Calculated properties

formula; case; theory; remark; isotropic part of the ⁶⁷Zn hyperfine interaction [MHz]; ⁶⁷Zn hyperfine tensor eigenvalue closest to zero [MHz]; principal ⁶⁷Zn hyperfine coupling constant of intermediate magnitude [MHz]; largest-magnitude ⁶⁷Zn A-tensor principal component [MHz]
amorphous InGaZnO4; "Zn atom (neighbours O at 1.92, 2.00, 2.01 and 2.02 Å; nearest metal Zn at 2.92 Å; 3.98 Å from the defect) at an O vacancy with one H 2.9 Å away (charge 0; as H on metal; the missing O was bonded to 3 In and 1 Ga; the metals nearest to the vacant site are In at 1.8 Å, In at 2.2 Å, Ga at 2.2 Å, In at 3.4 Å and In at 3.6 Å)"; LAK on r2SCAN geometries; "not checked against measurements; a learned potential made the glass; it may ionize in a larger cell; the isotropic part lacks core polarization; this form is never the stable one in HSE06"; 14.8; 14.1; 14.4; 15.9